First-principles data

Hg3 Se2 Te1 (Imm2, No. 44) by AM05 -> lowest optical phonon at the zone centre (negative if imaginary) 22.87 cm⁻¹
Pt1 Rh2 V1 (Ama2, No. 40) by r2SCAN+D3(BJ)-ATM+SOC -> formation energy -0.5 eV/atom
C1 N1 Ti1 V1 (R3m, No. 160) by HSE06 hybrid DFT -> density of states within about 0.2 eV of the Fermi level 0.298 states/eV per atom, mean Fermi velocity 5.722 10⁵ m/s
As6 Ga1 In6 P1 (R3m, No. 160) by GFN1-xTB (tight binding) -> volume 27 Å³/atom